Calculations on the reaction GeH4 → GeH3* + H* on p(2×2) asymmetric-dimer structure of clean Ge(100) (1.28 nm² surface unit cell) with r2SCAN+rVV10 yield a Ge-Ge separation at the saddle point (bond formed in the reaction) of 2.94 Å, a dTS(H–Ge) of the bond formed in the reaction of 1.77 Å, a dTS(Ge–H) of the bond cleaved in the reaction of 1.81 Å, a lower bound on the magnitude of the imaginary vibrational frequency at the transition state of 329 1/cm and a ZPE correction to ETS (reference: separated reactants) of -0.05 eV.